Computed values

HSE06 run on AsIn3Te4Zn (P1) finished: bulk modulus = 29 GPa
PBEsol run on Ge2NbSc2Zr (P-4m2) finished: bulk modulus = 107 GPa
PBEsol run on GePdSiV (Pmn2_1) finished: bulk modulus = 160 GPa
PBEsol run on MgCdPtO4 (Imma) finished: bulk modulus = 145 GPa
PBEsol run on Hf2O9Pb3Ti (P3m1) finished: bulk modulus = 140 GPa
MACE-MPA-0 (machine-learned potential) run on HfMgZn (P4/nmm) (remark: doubtful: it relaxed to a cell whose proportions differ from the given one's by over 8%) finished: bulk modulus = 69 GPa
PET-OMat-S (machine-learned potential) run on Pb5S2Se2Te (R3m) finished: bulk modulus = 45 GPa
MACE-MPA-0 (machine-learned potential) run on FeV5 (Cmmm) finished: bulk modulus = 221 GPa
HSE06 run on GeMgV (P4/nmm) finished: bulk modulus = 100 GPa
HSE06 run on Al4AsP3 (R-3m) finished: bulk modulus = 107 GPa
PET-OMat-S (machine-learned potential) run on Sc6Au4AlIn (I4/mmm) finished: bulk modulus = 88 GPa
PBEsol run on AgNiP (I4/mmm) finished: bulk modulus = 140 GPa
EAM (force field) run on AlCu2Ni (P4/mmm) finished: bulk modulus = 76 GPa
PBEsol run on B8TiY3 (P6/mmm) finished: bulk modulus = 184 GPa
SevenNet-l3i5 (machine-learned potential) run on Ag4LaMg2Sr5 (I4/mmm) finished: bulk modulus = 28 GPa
PBEsol run on CuMoNi2 (P4/mmm) finished: bulk modulus = 223 GPa
PBEsol run on Al7MgSr2 (P-4m2) finished: bulk modulus = 54 GPa
PBEsol run on AlV5 (Cmmm) finished: bulk modulus = 178 GPa
PBEsol run on AlIn2Mg (I-4m2) finished: bulk modulus = 50 GPa
PBEsol run on CdHgZnS3 (P3m1) finished: bulk modulus = 65 GPa
PBEsol run on CaCo2SbSi (I4mm) finished: bulk modulus = 101 GPa
PBEsol run on In2S3Y (P-3m1) finished: bulk modulus = 49 GPa
rev-vdW-DF2 run on RuY3Zn2 (P4/mmm) finished: bulk modulus = 76 GPa
PBEsol run on Ga2HfN2V3 (P3m1) finished: bulk modulus = 184 GPa